DFT results

Within GGA-PBEsol, a neutral Ni-on-Al antisite (14-fold site) in MgNi4Al8 [C2/m] (26-atom cell) is found to have a density of states N(E) averaged over approximately EF ± 0.4 eV of 0.396 states/eV per atom.
Within LDA, Hf₃N₂ [R3̄c] is found to have a density of states N(E) averaged over approximately EF ± 0.2 eV of 0.373 states/eV per atom.